First-principles data

product complex of the gas-phase silylation Ir(EtCp)(cod) + SiH4 → Ir(SiH3)(cod) + EtCpH, singlet; EtCpH: 1-ethylcyclopentadiene, cod: 1,5-cyclooctadiene by PW6B95-D3(BJ)//ωB97X-D3(BJ) (remark: not checked against measurements) -> enthalpy change from the free reactants at 298 K -6.7 kJ/mol
the reactant complex of the gas-phase ligand exchange TaCl5 + AlH(CH3)2 → TaHCl4 + Al(CH3)2Cl, singlet by ωB97M-V//ωB97X-D3(BJ) (remark: not checked against measurements) -> enthalpy change from the free reactants at 298 K -76.8 kJ/mol
pre-reaction complex of the gas-phase ligand exchange Co(CH2CHCH2)(CO)3 + AlCl3 → CoCl(CO)3 + Al(CH2CHCH2)Cl2, singlet state by PBE0-D3(BJ)//ωB97X-D3(BJ) (remark: not checked against measurements) -> enthalpy change from the free reactants at 298 K -69.0 kJ/mol
RuHF4···SiH3SiH2F product complex formed by gas-phase ligand exchange between RuF5 and Si2H6, quartet electronic state by PBE0-D3(BJ)//ωB97X-D3(BJ) (remark: not checked against measurements) -> enthalpy change from the free reactants at 298 K -215.4 kJ/mol